| Formula | Symmetry | Case | Method | Remark | Result |
|---|---|---|---|---|---|
| (100) Ba2SnS4 surface | Ama2, #40 | top layer half a layer of Ba, then S | r²SCAN+rVV10 | - | energy of occupied surface states above the valence band maximum 0.22 eV; half the trace of the surface stress tensor (tensile positive) 0.1 N/m |
| Sr3Ge2B6O16 | P-1 | F on O's site, site 2i at 0.19 0.32 0.99, in the growth that favours it most | r²SCAN with HSE06 band edges | - | defect formation enthalpy with the Fermi energy at midgap 1.34 eV |
| Fe7Pt | Im-3m | (211) surface, ending in 4 Fe over Fe3Pt | r²SCAN | - | work function 4.06 eV |
| (121) Ba3In4Sn4 surface | Immm, #71 | top layer In, then Sn | r²SCAN | - | surface relaxation Δz of the outer In atoms (relative to the slab center, outward positive) 0.04 Å |
| berlinite (AlPO4) | - | v_O, 6c lattice site at (0.12, 0.71, 0.27) in reduced coordinates | DD-RSH-CAM | further charges may be stable | (2+/0) level relative to the valence band maximum 4.74 eV; (2+/0) level's depth below the conduction band minimum 6.19 eV |
| (11-20) RbMg(CO3)F surface | P-62m, #189 | top layer MgF, then Mg2OF2, from the bulk band edges | HSE06 | - | IP 6.93 eV |
| h-BN | - | Be_B–N_B pair | HSE06 | - | total spin moment for q = +1 0 μ_B; total spin moment for q = 0 1 μ_B; total spin moment for q = -1 0 μ_B |
| (011) MoRu6Al5 surface | Immm, #71 | top layer Ru, then Al, Ru, Al, Ru and Mo | r²SCAN | - | work function 4.11 eV |